Ba3CaPd (Cm, monoclinic); r²SCAN; modulus of elasticity in shear 7 GPa; elastic modulus 17 GPa
C2HfTi (R-3m, rhombohedral); r²SCAN; inverse absorption coefficient α⁻¹ at 30.4 nm from time-dependent density functional theory 10.9 nm; inverse absorption coefficient α⁻¹ at 58.4 nm from time-dependent density functional theory 7.1 nm; R(30.4 nm) from TDDFT 1.21 %; R(58.4 nm) from TDDFT 29.6 %
Fe5Ge (P-3m1); r²SCAN; K0 165 GPa
Ag3SnTe3 (R-3); Boltzmann equation in r2SCAN+rVV10; average phonon broadening relative to mode frequency at 300 K from the BTE with the r2SCAN functional 11.53 %
Nb2O6Ra (C2221, orthorhombic); r²SCAN; largest principal value of the r2SCAN BTE lattice thermal conductivity tensor at 300 K 2.38 W/mK
CoMgY4 (F-43m, cubic); r²SCAN; magnetic moment 0.00 μB per atom
LiGeF3 (R3m); r2SCAN+rVV10; magnetic moment 0.00 μB per atom
AgHg2InTe4 (I-42m); self-consistent phonons (a learned potential corrected by r2SCAN+rVV10, on DFT's structure as the potential relaxed it when warm); SCPH atomic volume at 300 K using an r2SCAN-corrected potential 34.25 Å³ per atom; SCPH anharmonicity parameter σ at T = 300 K with an interatomic potential corrected to the r2SCAN+rVV10 level 0.35
NiPdSn2 (Pmc21, orthorhombic); r²SCAN; magnetic moment 0.00 μB per atom
Cd2ZnS3 (Imm2); Boltzmann equation in r2SCAN; fraction of the phonon thermal conductivity carried by interband tunneling at 300 K (r2SCAN BTE) 0.80 %; lattice thermal conductivity anisotropy ratio κ_max/κ_min at 300 K (BTE, r2SCAN) 1.19; worst-direction phonon thermal conductivity kph at 300 K (Boltzmann transport, r2SCAN) 9.23 W/mK; average phonon broadening relative to mode frequency at 300 K from the BTE with the r2SCAN functional 1.01 %; average κL (r2SCAN, 300 K) 10.1 W/mK
CoScSi2Zr (C2/m, monoclinic); r²SCAN; E_f -0.86 eV per atom
FeLi4O12SbTe2 (P1, triclinic); r²SCAN; maximum on-site magnetic moment 3.87 Bohr magnetons; magnetization 0.00 T; energy by which FM order is favored over the best competing order -21 meV per magnetic atom
AlCa2Pd3 (R-3m, rhombohedral); r²SCAN; ρ 6.22 g cm⁻³; formation energy with respect to competing phases -30 meV per atom; total density of states (TDOS) at EF 0.42 per eV per atom
MnCuAl2 (I4/mmm); r²SCAN; K0 109 GPa
B2C6Ca (P6/mmm, hexagonal); r2SCAN+rVV10; magnetic moment 0.00 μB per atom
Cu3Ni (Pm-3m, cubic); Meep, on r2SCAN; extinction ratio of the wire grid at 365 nm 21.7 dB; 365 nm transmittance as a wire-grid polarizer 66 %
KLiBaZnF6 (F-43m); r²SCAN; ρ 4.63 g cm⁻³; formation energy with respect to competing phases -1 meV per atom; crystal binding energy relative to isolated atoms 4.44 eV per atom
Cu3STaTe3 (R3m, rhombohedral); HSE06+D3; calculated direct band gap 2.31 eV; ρ 6.97 g cm⁻³; formation energy with respect to competing phases 56 meV per atom
AuPO4 (C2/c); HSE06; calculated band gap Eg 3.64 eV
Ge2Te3 (C2/m, monoclinic); r²SCAN; cell volume per atom 38.9 Å³ per atom
BiLuO3 (R3c, rhombohedral); r2SCANh; static relative permittivity 20.1
Ga2O4V (P4122, tetragonal), temperature: 300, grain: 50; Boltzmann equation in r2SCAN+U (remark: without scattering by spins); r2SCAN+U BTE lattice thermal conductivity κ_lat at 300 K, averaged over x, y and z 26.78 W/mK; smallest principal value of the lattice thermal conductivity tensor at 300 K from the Boltzmann transport equation with r²SCAN+U 26.57 W/mK; ratio of κph along the most conductive direction to that along the least conductive (300 K, Boltzmann equation, r²SCAN+U) 1.02; average lattice thermal conductivity at 300 K for a grain size of 50 nm (r2SCAN+U) 7.9 W/mK
Cu2In2STe3 (C2, monoclinic); r2SCAN+rVV10; ρ 5.86 g cm⁻³; formation energy with respect to competing phases 20 meV per atom; crystal binding energy relative to isolated atoms 3.41 eV per atom
Ti2CH (R-3m, rhombohedral); isotropic Eliashberg theory in PBEsol; isotropic Eliashberg Tc 1.9 K